Calculations on A-site-ordered BaMn2NdO6 with OFR2 (remark: doubtful: the cell isn't fully relaxed) yield a net spin moment of 1.0 μ_B/atom.
Calculations on As2BaPd2 (C2/m, No. 12) (at 3 GPa) with DFT-LDA (remark: doubtful) yield an average DOS within approximately ±0.2 eV of the Fermi level of 0.480 states/eV per atom.